Calculated properties

1. 2nd intermediate of water cleaving the Si–O bond of Si(OH)$_2$F–OSi(OH)$_3$ (cluster model, SiO$_2$) in aqueous solution, 1 further explicit water, in pure water, associative path; at this point: adduct: B3LYP-D4/C-PCM r(Si–O_leaving) 1.942 angstrom
2. the transition state of the gas-phase ligand exchange Pt(acac)2 + SiH2Cl2 → PtH(acac) + SiHCl2OC(CH3)(CHC(CH3)(O)), singlet path; acac: acetylacetonate: ωB97X-D3(BJ) Si···O separation in the nascent bond 2.58 angstrom, Mayer bond order of the developing silicon–oxygen bond 0.11
3. the first intermediate in the aqueous cleavage of the Si-O bond of SiF3-OSiH3 (a cluster model of SiO2) by water, no further explicit waters, etchant at 1 mol/L, associative path; at this point: adduct: B3LYP-D4/C-PCM r(Si–O_leaving) 1.618 angstrom
4. first transition state in the aqueous cleavage of the Si-O bond of Si(CH2Cl)(CH3)2-OSiH3 (a cluster model of a silylated oxide or low-k film) by water, 3 further explicit waters, in pure water, associative path; at this point: Si-O forms: B3LYP-D4/C-PCM r(Si–O_leaving) 1.781 angstrom, absolute value of the imaginary frequency 62 cm^-1, interatomic distance r(Si-O) for the developing bond 1.970 angstrom, ∠(forming bond, bond to LG) 79 deg
5. second TS in the H$_3$O⁺-mediated acidic hydrolysis of the Si-O linkage of Si(OSiH$_3$)F$_2$-OSiH$_3$, a SiO$_2$ cluster, in water, no further explicit waters, etchant at 1 mol/L, associative path; at this point: Si-O breaks and H transfer: B3LYP-D4/C-PCM r(Si–O_leaving) 2.483 angstrom, absolute value of the imaginary frequency 114 cm^-1
6. transition state 3 for the F⁻-mediated scission of the Si–O bond in SiF$_3$–OSi(OH)$_3$ (model cluster for SiO$_2$) in water, 6 further explicit waters, etchant at 1 mol/L, associative path; at this point: H transfer: B3LYP-D4/C-PCM r(Si–O_leaving) 1.735 angstrom, absolute value of the imaginary frequency 330 cm^-1
7. the second transition state in the aqueous cleavage of the Si-O bond of Si(OH)3-OSi(NH2)3 (a cluster model of silicon oxynitride) by acid hydrolysis with H3O⁺, 3 further explicit waters, etchant at 1 mol/L, associative path; at this point: Si-O breaks: B3LYP-D4/C-PCM r(Si–O_leaving) 2.606 angstrom, absolute value of the imaginary frequency 111 cm^-1
8. first intermediate in the aqueous cleavage of the Si-O bond of SiF3-OSiH3 (a cluster model of SiO2) by water (helped by acetic acid), 3 further explicit waters, etchant at 1 mol/L, associative path; at this point: adduct: B3LYP-D4/C-PCM r(Si–O_leaving) 1.650 angstrom
9. first intermediate in the aqueous cleavage of the Si-O bond of SiF-O at a corner of the prism Si6O9, on the edge between its two triangles, whose other corners bear H (a cluster model of SiO2) by H3PO4, 3 further explicit waters, etchant at 1 mol/L, associative path; at this point: adduct: B3LYP-D4/C-PCM r(Si–O_leaving) 1.665 angstrom
10. first transition state in the aqueous cleavage of the Si-O bond of Si((CH2)3NH2)(OH)2-OSiH3 (a cluster model of a low-k film or a silane's monolayer) by H3PO4, 3 further explicit waters, etchant at 1 mol/L, associative path; at this point: Si-O forms: B3LYP-D4/C-PCM r(Si–O_leaving) 1.716 angstrom, absolute value of the imaginary frequency 79 cm^-1, interatomic distance r(Si-O) for the developing bond 2.119 angstrom, ∠(forming bond, bond to LG) 175 deg
11. the intermediate in the aqueous cleavage of the Si-O bond of Si(OH)3-OC(O)CH3 (a cluster model of deposited SiO2) by OH⁻, 3 further explicit waters, etchant at 1 mol/L, associative path; at this point: adduct: B3LYP-D4/C-PCM r(Si–O_leaving) 1.964 angstrom
12. the second intermediate in the aqueous cleavage of the Si-O bond of Si-OH at a corner of the cube Si8O12, whose other corners bear H (a cluster model of SiO2) by HF, 3 further explicit waters, etchant at 1 mol/L, associative path; at this point: adduct: B3LYP-D4/C-PCM r(Si–O_leaving) 1.967 angstrom, new Si–F bond length 1.627 angstrom, angle subtended at the central atom by the added group and the leaving group 82 deg
13. second intermediate of the Si(OSiH$_3$)$_2$(OH)–OH cluster (modelling SiO$_2$) during aqueous cleavage of its Si–O bond by HF$_2$⁻ with NH$_4$⁺, 3 further explicit waters, etchant at 1 mol/L, its parts already together, associative path; at this point: adduct: B3LYP-D4/C-PCM r(Si–O_leaving) 1.662 angstrom, new Si–F bond length 1.721 angstrom, angle subtended at the central atom by the added group and the leaving group 92 deg
14. first transition state in the aqueous cleavage of the Si-O bond of Si(OH)3-OB(OH)3⁻ (a cluster model of borosilicate glass) by HF with H3PO4, 3 further explicit waters, etchant at 1 mol/L, its parts already together, associative path; at this point: Si-F forms: B3LYP-D4/C-PCM r(Si–O_leaving) 1.614 angstrom, absolute value of the imaginary frequency 176 cm^-1, interatomic distance r(Si-F) for the developing bond 2.164 angstrom, ∠(forming bond, bond to LG) 86 deg
15. the third transition state in the aqueous cleavage of the Si-O bond of SiF3-OSn(OH)3 (a cluster model of a silicate of Sn) by F⁻, 3 further explicit waters, etchant at 1 mol/L, associative path; at this point: Si-O forms: B3LYP-D4/C-PCM r(Si–O_leaving) 1.711 angstrom, absolute value of the imaginary frequency 89 cm^-1, interatomic distance r(Si-O) for the developing bond 2.995 angstrom, ∠(forming bond, bond to LG) 73 deg
16. activated complex in the gas-phase protolytic reaction between SiH(OCH$_3$)$_3$ and H$_2$ that yields SiH$_2$(OCH$_3$)$_2$ and CH$_3$OH, singlet path: ωB97X-D3(BJ) length of the Si-O bond being cleaved 1.85 angstrom, Mayer bond order of the scissile silicon–oxygen bond 0.64, interatomic distance of the H–H bond undergoing cleavage 1.14 angstrom, MBO of the breaking H–H bond 0.38, Si···H separation in the nascent bond 1.81 angstrom, Mayer bond order of the developing silicon–hydrogen bond 0.49
17. intermediate of the gas-phase ligand exchange Pt(acac)2 + SiCl4 → Pt(acac)Cl + SiCl3OC(CH3)(CHC(CH3)(O)), singlet, with both the old and the new bonds; acac: acetylacetonate: ωB97X-D3(BJ) Si-O bond distance (bond that forms during the reaction) 1.78 angstrom, Si-O Mayer bond order (bond formed by the reaction) 1.30
18. third intermediate of the water etch of SiO$_2$, for hydrolytic cleavage of the Si-O bond of the cluster Si(OSiH$_3$)(OH)$_2$-OH in aqueous solution, 3 further explicit waters, in pure water, associative path; at this point: adduct: B3LYP-D4/C-PCM r(Si–O_leaving) 1.959 angstrom
19. the third transition state in the aqueous cleavage of the Si-O bond of SiF3-OSn(OH)3 (a cluster model of a silicate of Sn) by water, 3 further explicit waters, in pure water, associative path; at this point: 2 H transfers: B3LYP-D4/C-PCM r(Si–O_leaving) 1.667 angstrom, absolute value of the imaginary frequency 497 cm^-1
20. the third transition state in the aqueous cleavage of the Si-O bond of Si(CH3)F2-OSiH3 (a cluster model of a low-k organosilicate) by water (helped by H3PO4), 3 further explicit waters, etchant at 1 mol/L, associative path; at this point: Si-O breaks and H transfer: B3LYP-D4/C-PCM r(Si–O_leaving) 1.849 angstrom, absolute value of the imaginary frequency 196 cm^-1
21. fourth transition state in the aqueous cleavage of the Si-O bond of SiF3-OSi(OH)3 (a cluster model of SiO2) by acid hydrolysis with H3O⁺, 2 further explicit waters, etchant at 1 mol/L, associative path; at this point: H transfer: B3LYP-D4/C-PCM r(Si–O_leaving) 1.973 angstrom, absolute value of the imaginary frequency 346 cm^-1
22. first transition state in the aqueous cleavage of the Si-O bond of Si-OH at a bridgehead of the cage Si(OSiH2O)3SiH (a cluster model of SiO2) by acid hydrolysis with H3O⁺, 3 further explicit waters, etchant at 1 mol/L, associative path; at this point: Si-O forms and H transfer: B3LYP-D4/C-PCM r(Si–O_leaving) 1.683 angstrom, absolute value of the imaginary frequency 432 cm^-1, interatomic distance r(Si-O) for the developing bond 2.015 angstrom, ∠(forming bond, bond to LG) 85 deg
23. the intermediate in the aqueous cleavage of the Si-O bond of SiH2(GeH3)-OH (a cluster model of SiGe) by water, 3 further explicit waters, in pure water, associative path; at this point: adduct: B3LYP-D4/C-PCM r(Si–O_leaving) 1.717 angstrom
24. the third transition state in the aqueous cleavage of the Si-O bond of SiF-O at a corner of the prism Si6O9, on the edge between its two triangles, whose other corners bear H (a cluster model of SiO2) by HF, 3 further explicit waters, etchant at 1 mol/L, associative path; at this point: H transfer: B3LYP-D4/C-PCM r(Si–O_leaving) 1.888 angstrom, absolute value of the imaginary frequency 508 cm^-1
25. second transition state in the aqueous cleavage of the Si-O bond of Si(OH)2F-OH by H2F3⁻, 3 further explicit waters, etchant at 1 mol/L, associative path; at this point: 3 H transfers: B3LYP-D4/C-PCM r(Si–O_leaving) 1.716 angstrom, absolute value of the imaginary frequency 509 cm^-1
26. the reactant complex of the gas-phase ligand exchange MoO2(acac)2 + SiH2Cl2 → MoO2(acac)Cl + SiH2ClOC(CH3)(CHC(CH3)(O)), singlet; acac: acetylacetonate: ωB97X-D3(BJ) Si-O bond distance (bond that forms during the reaction) 3.58 angstrom, Si-O Mayer bond order (bond formed by the reaction) 0.00
27. transition state of the gas-phase ligand exchange Cu(acac)2 + SiH(CH3)3 → CuH(acac) + Si(CH3)3(OC(CH3)(CHC(CH3)(O))), doublet path; acac: acetylacetonate: ωB97X-D3(BJ) Si···O separation in the nascent bond 2.03 angstrom, Mayer bond order of the developing silicon–oxygen bond 0.44
28. 2nd intermediate of water cleaving the Si–O bond of Si(OH)F$_2$–OSiH$_3$ (cluster model, SiO$_2$) in aqueous solution, 1 further explicit water, in pure water, associative path; at this point: adduct: B3LYP-D4/C-PCM r(Si–O_leaving) 1.728 angstrom
29. first transition state in the aqueous cleavage of the Si-O bond of Si(CH2NH2)(OH)2-OSiH3 (a cluster model of a low-k film or a silane's monolayer) by H3PO4, 3 further explicit waters, etchant at 1 mol/L, associative path; at this point: Si-O forms: B3LYP-D4/C-PCM r(Si–O_leaving) 1.688 angstrom, absolute value of the imaginary frequency 114 cm^-1, interatomic distance r(Si-O) for the developing bond 2.272 angstrom, ∠(forming bond, bond to LG) 174 deg
30. third transition state in the aqueous cleavage of the Si-O bond of Si-OH at a corner of the cage Si4O6, whose other corners bear H (a cluster model of SiO2) by water (helped by H3PO4), 3 further explicit waters, etchant at 1 mol/L, associative path; at this point: 2 H transfers: B3LYP-D4/C-PCM r(Si–O_leaving) 1.786 angstrom, absolute value of the imaginary frequency 518 cm^-1
31. second transition state in the aqueous cleavage of the Si-O bond of Si-OH at a corner of the cube Si8O12, whose other corners bear H (a cluster model of SiO2) by acid hydrolysis with H3O⁺, 3 further explicit waters, etchant at 1 mol/L, associative path; at this point: Si-O breaks and 2 H transfers: B3LYP-D4/C-PCM r(Si–O_leaving) 2.290 angstrom, absolute value of the imaginary frequency 116 cm^-1
32. intermediate species in Si–O bond rupture through attack of HF$_2$⁻ on Si(OH)$_3$-OSiH$_3$ (a molecular model of SiO$_2$) in aqueous medium, 6 further explicit waters, etchant at 1 mol/L, associative path; at this point: adduct: B3LYP-D4/C-PCM r(Si–O_leaving) 1.763 angstrom, new Si–F bond length 1.722 angstrom, angle subtended at the central atom by the added group and the leaving group 178 deg